Calculated properties

Within r²SCAN+rVV10, the reaction Ca-O + H2O → Ca-OH + H-O of one molecule with one Ca-O bond in amorphous phase of CaMgSi2O6 (at one 2.24 Å bond picked for a low transition state, with the attacked Ca bonded to 5 O, and the leaving O to 1 Si, 1 Mg and 1 Ca at angles of 99° and 107° to the bond, before the molecule comes) (remark: a learned potential made the glass) is found to have a Bader charge on Ca at the site of attack of 1.61 e and a Bader charge of the leaving oxygen of -1.60 e.